Calculations on a top Zr atom (originally bonded to 6 F; already out on the surface, 6.4 Å from its lattice site) carrying 3 hfac (the surface has 3 F fewer) on m-ZrO$_2$($\bar{1}$11) fluorinated to 18.0 F per nm² (on a reconstructed surface, cell area 1.33 nm²) with r2SCAN+rVV10 (remark: crowded by its periodic images; the surface has many rebuilt forms, and lower ones may exist; the surface is metastable, as it has a lower form) yield an atoms-in-molecules (AIM) Bader charge of Zr of 2.83 e, a combined Bader charge of the ligands of -2.00 e, a Δz(Zr), outward positive of -0.03 Å, a d$_{min}$(Zr–surface) of 2.11 Å and a residual coordination number of the Zr atom to the surface of 3.